orthorhombic sodium iron trifluoride (NaFeF3) (space group Cmcm, orthorhombic), uniaxially strained by +1% along [010]; LDA; theoretical band gap 0.00 eV
rhombohedral InScN2 (space group R-3m, rhombohedral), in the YScN2 lattice; PBEsol; theoretical band gap 1.53 eV
Sc2Ge2O7 (space group C2/m), at 9 GPa; PBEsol; elastic Debye temperature 512.4 K
monoclinic Pt4CoNi3 (space group C2/m, monoclinic); PET-OMat-S (machine-learned potential); energy of formation -0.10 eV/atom